C2/c Y2SiO5(10-1) on C2/c Lu2SiO5(10-1), fit 2 by r2SCAN+rVV10 with HSE06 band edges => valence offset (film less substrate) -0.324 eV, conduction offset (film less substrate) -0.280 eV
YCu5(0001)/InF3(0001) by r2SCAN+rVV10 (remark: this method failed a lab check: work of separation) => work of separation 1.82 J/m²